{"formula": "PdNiGeSi", "sg": "P21/m", "xc": "PET-OMat-S (machine-learned potential)", "polycrystalline shear modulus in the Voigt-Reuss-Hill approximation [GPa]": 44.62, "polycrystalline Young's modulus (Hill) [GPa]": 120.7, "Poisson's ratio (Voigt–Reuss–Hill average)": 0.352, "polycrystalline longitudinal sound velocity [km s⁻¹]": 5.066, "transverse sound velocity vt of the polycrystalline aggregate [km s⁻¹]": 2.418, "Debye characteristic temperature from elastic data [K]": 332.3}